Simulation summary

orthorhombic SrRhGa₄ (space group Cmcm) by r2SCAN meta-GGA → interband contribution to ε_2 at 3 eV 10, interband contribution to ε_2 at 5 eV 5.3